Simulation summary

At the HISS level, a Si vacancy (V_Si) near the interface of SiO2 with the polar basal faces of 4H-SiC (SiO2/4H-SiC(0001) (Si face) interface 1, site in the 4H-SiC 5.8 Å from the interface, 4 C neighbours) (remark: one site in one model; the defect moves or rebonds away from this site; the same calculation in HSE06 missed its lab check) shows a +2/+1 trap level above the valence band edge of 4H-SiC of 1.52 eV, a +1/0 trap level above the valence band edge of 4H-SiC of 2.27 eV and a 0/-2 trap level above the valence band edge of 4H-SiC of 2.69 eV.